HISS run on F on O's site in amorphous InGaZnO4 (cooled at 3 K/ps), at an O site originally bonded to Zn at 1.99 Å, In at 2.03 Å, In at 2.05 Å (remark: a learned potential made the glass; not checked against measurements; one site in one model) finished: Fermi level, counted upwards from the conduction band minimum, at which the ion takes two electrons and parts into a neutral O vacancy and a distant ion (charge +1) = 0.01 eV